Simulation summary

Task: estimate the r²SCAN result for Zn₂Pt (space group Cmcm).
Answer: plasma frequency 6.43 eV, rms Fermi velocity 10.3 ×10⁵ m/s, resistivity times mean free path 12.5 ×10⁻¹⁶ Ω m², lowest plasma frequency 5.67 eV, highest plasma frequency 7.34 eV and resistivity times mean free path along best axis 9.80 ×10⁻¹⁶ Ω m²

Task: estimate the r²SCAN result for Ca2RhZn6 (space group P-3m1).
Answer: colour CIELAB (L*) 86, colour CIELAB (a*) 0.00, colour CIELAB (b*) 2 and colour CIELAB (C*) 2

Q: What does r2SCAN+rVV10 give for Rb2MgSnCl6 (space group Fm-3m)?
A: The mean Bader charge (Rb) is 0.90 e, the mean Bader charge (Mg) is 1.74 e, the mean Bader charge (Sn) is 1.38 e and the mean Bader charge (Cl) is -0.82 e.

Q: What does r²SCAN give for Ti3BO (space group Cmcm)?
A: The permittivity at 633 nm (ε1) is 1.7 and the permittivity at 633 nm (ε2) is 18.

Task: estimate the r²SCAN result for Ga₂RhHf₆ (space group P-62m).
Answer: nearest neighbours (Hf–Rh) 2.64 Å and nearest neighbours (Hf–Ga) 2.91 Å

Q: What does HSE give for CuCs₂Cl₂F₄ (space group I4/mmm)?
A: The computed least direct gap is 2.69 eV.

Q: What does r²SCAN give for In₇AgLa₂ (space group P4mm)?
A: The volume is 27 Å³ per atom.

Q: What does r2SCAN+rVV10 give for C6H2Cl4InN2S4 (space group Cmcm)?
A: The mean Bader basin volume (In) is 13.8 Å³, the mean Bader basin volume (C) is 10.2 Å³, the mean Bader basin volume (N) is 13.4 Å³, the mean Bader basin volume (H) is 5.0 Å³, the mean Bader basin volume (S) is 19.4 Å³ and the mean Bader basin volume (Cl) is 31.7 Å³.

Task: estimate the r²SCAN result for Zr₂NpCe₃N₆ (space group C2/m).
Answer: volume 14 Å³ per atom

Task: estimate the r²SCAN result for ordered Ga₀.₅Al₁.₅O₃ (space group P-1).
Answer: elastic constant (C45) -0.1 GPa, elastic constant (C46) -11.2 GPa and elastic constant (C56) 0.0 GPa

Task: estimate the r2SCAN+rVV10 result for orthorhombic GeS2 (space group Fdd2).
Answer: bulk over shear modulus 1.57, longitudinal sound speed 3.76 km/s, transverse sound speed 2.20 km/s, mean sound speed 2.44 km/s, Debye temperature 248 K and minimum lattice thermal conductivity 0.53 W/(m K)
As measured, GeS2 (amorphous) has a Debye temperature of 170 K (low-temperature limit).

Task: estimate the r²SCAN result for Ga₂(HPO₃)₃·4H₂O (space group P2₁).
Answer: mean Bader basin volume (Ga) 6.7 Å³, mean Bader basin volume (H) 4.1 Å³, mean Bader basin volume (P) 3.6 Å³ and mean Bader basin volume (O) 16.1 Å³

Task: estimate the r²SCAN result for Sn₂Ga₄CoLa₂ (space group I4/mmm).
Answer: states at the Fermi level per eV per atom of its element (La 5d) 0.44, states at the Fermi level per eV per atom of its element (La 4f) 0.12, states at the Fermi level per eV per atom of its element (Co 3d) 0.81, states at the Fermi level per eV per atom of its element (Ga 4s) 0.058, states at the Fermi level per eV per atom of its element (Ga 4p) 0.20 and states at the Fermi level per eV per atom of its element (Sn 5s) 0.033

Task: estimate the r²SCAN result for Am4Pd3Au (space group Pmm2).
Answer: states at the Fermi level per eV per atom of its element (Am 6d) 0.39, states at the Fermi level per eV per atom of its element (Am 5f) 0.54, states at the Fermi level per eV per atom of its element (Pd 4d) 0.12 and states at the Fermi level per eV per atom of its element (Au 5d) 0.043

Task: estimate the r2SCAN+U result for W₂ZnCuO₈ (space group P1).
Answer: largest spin moment within a sphere 0.74 μB

Q: What does r²SCAN give for RhNb₁₄Ta (space group P4/mmm)?
A: The mean Bader basin volume (Ta) is 18.9 Å³, the mean Bader basin volume (Nb) is 17.4 Å³ and the mean Bader basin volume (Rh) is 20.9 Å³.